DFT results

According to r2SCAN+rVV10, the reaction Ge-Se + CH3OH → Ge-OCH3 + H-Se of one molecule with one Ge-Se bond in amorphous GeSe (at one 2.41 Å bond picked for a low transition state and for a low product, with the attacked Ge bonded to 1 Se and 3 Ge, and the leaving Se to 2 Ge at an angle of 113° to the bond, before the molecule comes) (remark: a learned potential made the glass) has a Bader charge of the attacked Ge of 0.29 e and a Bader charge of the leaving Se of -0.61 e.

According to r2SCAN+rVV10, the reaction Ge-O + NH3 → Ge-NH2 + H-O of one molecule with one Ge-O bond in a-GeO2 (in the transition-state structure for one 1.77 Å bond of the attacked GeO4 unit, selected for a low-energy TS, the leaving O bridging 2 Ge at an angle of 114°) (remark: a learned potential made the glass) has a Bader charge of the attacked Ge of 2.44 e, a Bader charge of the leaving O of -1.20 e, a Bader charge of the molecule's N of -1.35 e and a Bader charge of the transferred H of 0.56 e.